Calculated properties

compound	case	theory	remark	Hf 4f7/2 core ionization energy (relative to the vacuum level of the surface with no adsorbate, calibrated using one experimental peak) [eV]
clean m-HfO2(001)	surface Hf atom (bonded to 6 O; 0.9 Å below the adsorbate-free surface's top heavy atom) beside intact adsorbed hexafluorobutadiene, surface coverage 0.95 nm⁻²	PBEsol ΔSCF on r2SCAN+rVV10 geometries	its lab check passed, but had no case like this; the surface is metastable, as it has a lower form; its calibration, in a metal, may not carry over; at best metastable, as a reacted form is lower; a bond of the surface opens; less sure for a transition metal in a compound	21.80
clean In2O3(111) (bixbyite, space group Ia-3)	Hf atom (bonded to 4 N, and to O of the surface) of intact adsorbed Hf(NMe2)4, surface coverage 0.56 nm⁻²	PBEsol ΔSCF on r2SCAN+rVV10 geometries	its lab check passed, but had no case like this; its calibration, in a metal, may not carry over; less sure for a transition metal in a compound	20.64
ZnO(0001) (wurtzite, hydroxylated, 5.6 bridging OH/nm²)	Hf atom (bonded to 4 N, and to 2 O of the surface) of intact adsorbed Hf(NMe2)4, surface coverage 0.92 nm⁻²	PBEsol ΔSCF on r2SCAN+rVV10 geometries	its lab check passed, but had no case like this; the slab has an unscreened polarization field; the slab's own field lowers the top's lines by roughly 0.2 eV against the substrate's; its calibration, in a metal, may not carry over; a bond of the surface opens; less sure for a transition metal in a compound	18.27
bare anatase TiO2(101)	Hf atom (bonded to 4 I, and to 2 O of the surface) of intact adsorbed HfI4, coverage 0.86 per nm²	r2SCAN ΔSCF on r2SCAN+rVV10 geometries	its lab check passed, but had no case like this; its calibration, in a metal, may not carry over; less sure for a transition metal in a compound	22.03
bare Si(100) slab with p(2×2) dimer buckling	Hf atom (bonded to 4 N, and to 2 Si of the surface) of intact adsorbed Hf(NEtMe)4, surface coverage 0.42 nm⁻²	PBEsol ΔSCF on r2SCAN+rVV10 geometries	its lab check passed, but had no case like this; its calibration, in a metal, may not carry over; less sure, as electrons probably drifted into a level that the hole pulls down; less sure for a transition metal in a compound	20.79
hydroxylated α-Al2O3(0001), with 5.1 terminal OH and 5.1 bridging OH per nm²	Hf atom (in C9H24HfN3; bonded to 3 N, and to O of the surface) of the adsorbed product of the step O-H* + Hf(NEtMe)4 → O-Hf(NEtMe)3* + HNEtMe, coverage 0.73 per nm²	r2SCAN ΔSCF on r2SCAN+rVV10 geometries	its lab check passed, but had no case like this; its calibration, in a metal, may not carry over; the product may have lower forms; less sure for a transition metal in a compound	19.94
AlN(10-10) (clean surface)	Hf atom (in C9H17HfN2; bonded to 2 N and 5 C, and to 2 N of the surface) of reacted HfCp(NMe2)3 (split into C9H17HfN2 (on Al and N) and C2H6N (on Al)), surface coverage 0.59 nm⁻²	PBEsol ΔSCF on r2SCAN+rVV10 geometries	its lab check passed, but had no case like this; its calibration, in a metal, may not carry over; other products may be lower; less sure, as electrons probably drifted into a level that the hole pulls down; less sure for a transition metal in a compound	21.32
β-Si3N4(0001) with 6.0 F and 6.0 NH per nm²	Hf atom (in C11H13Hf; bonded to 11 C, and to F of the surface) of reacted HfCp2Me2 (split into C11H13FHf (with F from the slab, with no bond to the surface) and CH3 (on Si)), coverage 0.67 per nm²	HSE06 ΔSCF on r2SCAN+rVV10 geometries	its lab check passed, but had no case like this; its calibration, in a metal, may not carry over; other products may be lower; less sure for a transition metal in a compound	21.31